Within r²SCAN+rVV10, the ligand transfer F* + BBr3 → Br* + BFBr2, which hands Br to a top Zn atom (originally bonded to 4 F and 1 O) on fluorinated hexagonal wurtzite (P6_3mc) ZnO(10-10) with 11.9 F/nm² (1.34 nm² slab cell) (remark: the surface is metastable, as it has a lower form) is found to have an equilibrium length of the newly formed Br-Zn bond in the optimized product structure of 2.42 angstrom.